Calculated properties

[r²SCAN] hexagonal SnPdCe [P-62m, no. 189]: logarithmic derivative of the magnetic moment with respect to volume = 0.20, bulk modulus B = 88.4 GPa
[r²SCAN] tetragonal RhEuSi3 [I4mm, no. 107]: shear modulus μ = 59.7 GPa, Young's modulus of elasticity = 153 GPa, lateral contraction ratio ν = 0.28, D_calc = 6.46 g/cm^3, bulk modulus B = 114 GPa, Ranganathan–Ostoja-Starzewski anisotropy index = 0.05
[r²SCAN] ErFe6Ge6 [P6/mmm]: germanium 4p occupation number per atom = 3.0, band center ε_4p − E_F of occupied Ge states = -4.10 eV
[r2SCAN+U shifted to the HSE06 gap] monoclinic CrMn2O5 [P2/c, no. 13]: calculated E_onset − E_g = 0.13 eV, E_onset (direct absorption, α = 10/μm) = 2.09 eV, coefficient of direct absorption for 589 nm light = 11 per μm, maximum theoretical PV efficiency for a 0.5-micrometer-thick absorber (direct absorption only) = 23.7 %